Simulation summary

a mean-field microkinetic model on RPBE//rev-vdW-DF2 (worse than guessing on published processes) predicts that Mo(110) surface under thermal ALD of Mo with Mo(C6H6)2, O3 and H2 supplied in turn (doses: 10 Pa for 2 s then 100 Pa for 10 s then 100 Pa for 10 s, with 5 s purges) (remark: this model missed its lab check; the model has no sink for the precursor's carbon, so any that stays limits growth; saturation is unsure, as dense layers rebuild the surface; unlimited, CVD-like growth from an endless supply of gas) has a net Mo growth per cycle at 100 °C of 3.8 atoms/nm² and a net Mo growth per cycle at 200 °C of 40 atoms/nm².